Simulation summary

| compound | space group | case | functional | remark | result |
|---|---|---|---|---|---|
| amorphous Ga-Zn oxide (Ga:Zn = 1:5) | - | O atom (bonded to 4 Zn; 3.97 Å from the defect) at interstitial H (charge -1; as a hydroxyl; nearest metals Zn at 2.3 Å, Zn at 2.5 Å, Zn at 2.8 Å, Zn at 3.0 Å and Zn at 3.4 Å) | DFT (r2SCAN) | such values missed their lab check; a learned potential made the glass; metals trap two of the electrons, and in HSE06 such forms are almost never as stable as charge +1; includes a lasting rearrangement of the glass | quadrupole coupling C_Q of ¹⁷O 1.78 MHz; field-gradient asymmetry η 0.59 |
| the aqueous cleavage of the Si-Si bond of SiH(OH)-Si on an edge of a ten-atom cage cut from silicon and capped with H, as on a (100) face (a cluster model of silicon) by HF with H3O⁺ | - | 3 further explicit waters, etchant at 1 mol/L, its parts already together, associative path | LC-ωPBE-D3(BJ)/SMD//B3LYP-D4 | this method missed its lab check | Gibbs energy of the reactant complex relative to the separated reactants (25 °C) 16.9 kJ/mol; Gibbs energy of the first transition state relative to the separated reactants (Si-F forms and H transfer, 25 °C) 79.4 kJ/mol; Gibbs energy of the intermediate relative to the separated reactants (adduct, 25 °C) 77.3 kJ/mol; Gibbs energy of the second transition state relative to the separated reactants (Si-Si breaks and 2 H transfers, 25 °C) 120.5 kJ/mol; Gibbs energy of the product complex relative to the separated reactants (25 °C) -57.4 kJ/mol |
| 4H-SiC | - | Si self-interstitial (Siᵢ), 4H polytype, charge +1, spin 1/2, about C1 symmetry, nucleus: C with 5 Si at 1.84 to 2.05 Å, 2.02 Å from the atom with the most spin | r2SCAN on HSE06 geometries | this charge is never the stable one; probably depends on the cell's size; sensitive to the k-mesh; in a test radical the isotropic part was over 25% off the all-electron value | isotropic ¹³C hyperfine coupling a 70.0 MHz; axial ¹³C hyperfine coupling b (A∥ = a + 2b) -0.87 MHz |
| monoclinic HfO2 | P21/c | C on O's site next to interstitial Cu, charge 0, spin 1/2, on the O site with 4 Hf at a mean 2.20 Å, about C1 symmetry, nucleus: O with 3 Hf at 2.04 to 2.14 Å, 2.65 Å from the atom with the most spin | PBEsol on HSE06 geometries | - | isotropic ¹⁷O hyperfine coupling a -7.70 MHz; axial ¹⁷O hyperfine coupling b (A∥ = a + 2b) -5.71 MHz; quadrupole coupling eQVzz/h of ¹⁷O 0.67 MHz; net spin on the atom (in its Voronoi cell) 0.037 electrons |
| rutile (TiO₂) | - | Cu replacing Ti (Cu_{Ti}), charge -3, atom: Ti with 6 O at 1.84 to 2.05 Å, 3.5 Å from the defect | PBEsol ΔSCF on r2SCAN geometries | such values missed their lab check, which had only other elements; less sure, as charge may have moved towards the hole | core-level Ti 2p binding-energy shift (relative to the perfect crystal) -0.61 eV |
| H-saturated Si(100)-(2×1) dimer surface, one H per dimer atom | - | reaction Si-H* + Cu(dmap)2 → Si-Cu(dmap)* + Hdmap (ligand exchange on a hydrogen-ended surface; dmap = 1-dimethylamino-2-propoxo), 1.18 nm² surface cell | RPBE//r2SCAN+rVV10 | not checked against measurements; a lower path may exist; the saddle may be that of another motion | overall barrier (largest rise from any state to a later one, desorption included) 1.24 eV |
| (100) germanium with a 2×1 dimer reconstruction and every dimer atom singly H-terminated | - | etch step (*Ge)2(*GeH)GeH + H2O(g) + H2O(g) → (*Ge)2GeH(OH) + *GeH2 + H2O(g) (H2O breaking the Ge-Ge dimer bond, with a second H2O as the proton's relay), 1.28 nm² surface cell | rev-vdW-DF2//r2SCAN+rVV10 | r2SCAN+rVV10 missed its lab check on barriers | activation barrier (from the adsorbed state) 1.07 eV; overall barrier (largest rise from any state to a later one, desorption included) 1.07 eV |
| gas-phase dissociative ionization e⁻ + triaz → (CH3)2CHNNN + iPr⁺ + 2 e⁻ | - | parent molecule: the neutral radical of the 1,3-diisopropyltriazenido ligand | CCSD(T)//ωB97X-D3(BJ) | not checked against measurements | thermochemical threshold energy at 0 K 8.03 eV |
| Al-adatom-stabilized clean AlN(0001̄)-(2×2) surface | - | neutral Sc atom on Al's site, 1.00 nm² surface cell | ωB97M-V//r2SCAN+rVV10 | r2SCAN+rVV10 missed its lab check | segregation energy from the sixth atomic layer to an adatom's place (negative if favourable) -1.84 eV; segregation energy from the sixth atomic layer to the second atomic layer (negative if favourable) -1.50 eV; segregation energy from the sixth atomic layer to the fourth atomic layer (negative if favourable) -0.01 eV |
| In-Ga-Zn oxide (amorphous, 4:1:1 metal atomic ratio) | - | O atom (bonded to 4 In; 3.30 Å from the defect) at an O vacancy (charge +2; the missing O was bonded to 3 In and 2 Zn; nearest metals In at 2.3 Å, Zn at 2.5 Å, In at 2.5 Å, Zn at 2.5 Å and In at 2.6 Å) | LAK on r2SCAN geometries | such values missed their lab check; a learned potential made the glass; includes a lasting rearrangement of the glass | quadrupole coupling C_Q of ¹⁷O -2.01 MHz |
| amorphous In-Ga oxide (In:Ga = 2:1) | - | In atom (bonded to 6 O; 3.82 Å from the defect) at an O vacancy holding one H (charge +1; as H on metal; the missing O was bonded to 3 In and 1 Ga; nearest metals In at 2.2 Å, In at 2.2 Å, In at 2.2 Å, Ga at 2.3 Å and Ga at 4.0 Å) | LAK on r2SCAN geometries | such values missed their lab check, which had only other elements; a learned potential made the glass | quadrupole coupling C_Q of ¹¹⁵In 169 MHz |
| α-quartz SiO₂ | - | vacancy–H defect pair (V_{Si}–Hᵢ), net spin moment: 2 μB for charge +1, 1 μB for charge 0 | hybrid DFT (HSE06) | - | transition level above valence band (+1/0) 2.36 eV; transition level below conduction band (+1/0) 5.46 eV |
| Ge₄Se₃S | P1̄ | H at an interstitial site (Hᵢ), alloy with an ordered atomic arrangement | DD-RSH-CAM | a lower state may be missing; this method missed its lab check | transition level above valence band (+1/-1) 0.92 eV; transition level below conduction band (+1/-1) 0.49 eV |
| Sn_Ni at the Σ3 (111)[11̄0] STGB in CsCl-type NiAl | - | 1 solute atom per 0.57 nm² | RPBE | not checked against measurements | segregation energy from a substitutional site in bulk NiAl (negative if bound) (most stable site) -1.23 eV |
| the reaction SiH3Cl* → SiH2Cl* + H* on Si-terminated NbSi2(10-12) precovered with 9.1 Cl per nm² | - | 1.53 nm² cell | rev-vdW-DF2 | this method missed its lab check on clean surfaces' barriers; the layer has a lower arrangement that the search missed; the surface itself rearranges; counts from the reactant's rearranged layer; the top may be too high, as its layer is in a higher form than the reactant's; the search may have missed a lower arrangement of the layer; may include a further rebuilding of the surface; the barrier may be far too high, as the top wasn't joined to the reactant; no saddle, as the path falls straight to the products | energy of the proposed path's top relative to the gas-phase reactant 0.36 eV |
| TaC | Fm3̄m | Be diffusion via vacancies, substitutional on the Ta site, paired with V_Ta | DFT (r2SCAN) | - | Bader charge of Be (in the lowest state) 1.71 e; magnetic moment of Be (in the lowest state) 0 μB; relaxation volume (in the lowest state) -4.5 Å³; shortest Be-C distance (in the lowest state) 1.86 Å |